First-principles data

When La substituting for Y (17-fold site) in Y3Ag3Ga8 (C2/m) (1 in 6) is calculated with PBEsol, the substitution energy is 0.09 eV.

We ran r2SCAN on the Pb_{In} defect (site 1 of 2) in In3AlP4 (I-42m) (1 in every 12 substituted) and found that its substitution energy is 1.73 eV.

When the Ru_{Cu} defect (site 2 of 2) in famatinite-type Cu3AsSe4 (1 in every 12 substituted) is calculated with N12, the substitution energy is 0.91 eV.

We ran HSE06 on the N_{Se} defect (site 1 of 2) in 4Hb-tantalum diselenide (P6_3/mmc) (1 in every 24 substituted) (remark: doubtful: it includes the strain energy of another functional's geometry) and found that its substitution energy is 0.30 eV.

When W substituting for Ti in TiCuAl6 (P4/mmm) (1 in 4) is calculated with PBEsol, the substitution energy is 1.36 eV.

When the N_{O} defect in Zr2O (P-3m1) (1 in every 9 substituted) is calculated with PBEsol, the substitution energy is 1.43 eV.

We ran r2SCAN-L on the Au_{Ag} defect (site 2 of 2) in MgAg6Bi (P-6m2) (1 in every 18 substituted) (remark: doubtful: it includes the strain energy of another functional's geometry) and found that its substitution energy is -0.31 eV.

When Sb substituting for Bi in Pt2BiTe3 (P-3m1) (1 in 6) is calculated with mBEEF (remark: doubtful: it includes the strain energy of another functional's geometry), the substitution energy is -0.16 eV.

We ran HSE06 on Si substituting for Sb in IrSbTe (P213) (1 in 8) (remark: doubtful: it includes the strain energy of another functional's geometry) and found that its substitution energy is 1.23 eV.

We ran HSE06 on the Ga_{Hg} defect (site 1 of 3) in Cd3Hg3S5Se (P1) (1 in every 9 substituted) (remark: doubtful: it includes the strain energy of another functional's geometry) and found that its substitution energy is -0.52 eV.

We ran r2SCAN on the Al_{Fe} defect in ferric oxide (R-3c) (1 in every 16 substituted) (remark: doubtful: the cells may be in different spin or electronic states, so their differences needn't come from the stated change) and found that its substitution energy is -7.89 eV.

When the Zr_{Sc} defect in Sc2TiB6 (P-31m) (1 in every 12 substituted) is calculated with r2SCAN+SOC, the substitution energy is -0.43 eV.

We ran rVV10 on the Te_{Br} defect (site 1 of 3) in ZrIBr2 (Amm2) (1 in every 16 substituted) and found that its substitution energy is 1.12 eV.

We ran mBEEF on the Au_{Ir} defect (site 1 of 2) in Ti6Ir7Al16 (Fm-3m) (1 in every 7 substituted) (remark: doubtful: it includes the strain energy of another functional's geometry) and found that its substitution energy is 0.65 eV.

When Al substituting for Cd in Rb2MgCdF6 (P4/mmm) (1 in 4) is calculated with PBEsol, the substitution energy is -2.61 eV.

We ran r2SCAN on the Na_{Pt} defect in fluorite-type PtIn2 (1 in every 8 substituted) and found that its substitution energy is 2.85 eV.

When the Cu_{Mg} defect in MgLa2SiO6 (R-3) (1 in every 7 substituted) is calculated with MS1 (remark: doubtful: it includes the strain energy of another functional's geometry), the substitution energy is 5.50 eV.

When Cr substituting for Ir in fcc Ir (Fm-3m) (1 in 27) is calculated with HSE06, the substitution energy is -0.06 eV.

When the Au_{Ti} defect in α2-trititanium aluminide (1 in every 18 substituted) is calculated with r2SCAN+rVV10, the substitution energy is -0.09 eV.

When Nb substituting for Bi (next to 3 S) in Bi3Te2S (P-3m1) (1 in 18) is calculated with HSE06 (remark: doubtful: it includes the strain energy of another functional's geometry), the substitution energy is -0.52 eV.

We ran LDA on As substituting for N (next to 3 Ca and 3 Zr) in Ca4Zr3TaN8 (R-3m) (1 in 16) (remark: doubtful: it includes the strain energy of another functional's geometry) and found that its substitution energy is 4.98 eV.

We ran r2SCAN+rVV10+SOC on In substituting for Cd in CdZn3S2Se2 (Cm) (1 in 4) (remark: doubtful: it includes the strain energy of another functional's geometry) and found that its substitution energy is 1.40 eV.

When Sn substituting for Al (site 2 of 2) in D022 VAl3 (I4/mmm) (1 in 27) is calculated with mBEEF (remark: doubtful: it includes the strain energy of another functional's geometry), the substitution energy is 1.04 eV.

We ran PBEsol on the Fe_{Mo} defect in WMoRuNi (Pmm2) (1 in every 8 substituted) and found that its substitution energy is 0.12 eV.